Simulation summary

crystal, space group, system, method, remark, surface energy [J/m2]
LaB6 (lanthanum hexaboride), Pm-3m, "(111) face, 9.5 Å slab", PET-OMat-S (machine-learned potential), -, 1.6
(110)-oriented chalcopyrite silver indium sulfide surface, -, 8.4 Å slab, DFT-r2SCAN, doubtful: it includes the strain energy of another functional's geometry, 0.4
ZrTi2N3, I4/mmm, "(110) surface, 6.5 Å film", DFT (LDA), doubtful: it includes the strain energy of another functional's geometry, 1.7
(11-20)-oriented BGaSb2 surface, R3m, 6.0 Å slab, DFT-r2SCAN, doubtful: it includes the strain energy of another functional's geometry, 0.5
(110)-oriented cubic lutetium dihydride surface, -, 7.0 Å slab, DFT-PBE, doubtful: it includes the strain energy of another functional's geometry, 1.2
WGeSi, I4mm, "(110) surface, 4.6 Å film", revPBE, doubtful: it includes the strain energy of another functional's geometry, 1.8
AgCoO2 (silver cobalt oxide), R-3m, "(11-20) face, 5.7 Å slab", DFT-r2SCAN, -, 1.6
breithauptite (NiSb), P63/mmc, "(11-20) surface, 3.9 Å film", DFT-PBEsol, -, 0.9
(010)-oriented MgO4Zn3 surface, Amm2, 7.8 Å slab, AM05, -, 3.0
(100)-oriented CoGePtSi surface, Pmn21, 3.5 Å slab, DFT-PBEsol, -, 1.6
NbP, I41md, "(110) surface, 7.0 Å film", DFT-PBE, doubtful: it includes the strain energy of another functional's geometry, 2.2
SrAl2Si2, P-3m1, "(11-20) surface, 4.2 Å film", PET-OMAD-S (machine-learned potential), -, 0.9
(11-20)-oriented AsIn5P4 surface, R3m, 4.2 Å slab, MACE-MPA-0 (machine-learned potential), -, 0.5
(010)-oriented GeNi2Si surface, Pmc21, 16.9 Å slab, DFT-PBEsol, -, 2.2
(111)-oriented Ga3Li surface, Pm-3m, 9.3 Å slab, PET-OMat-S (machine-learned potential), -, 0.5
(010)-oriented AsGaInP surface, Pmc21, 14.3 Å slab, DFT-PBE, -, 0.5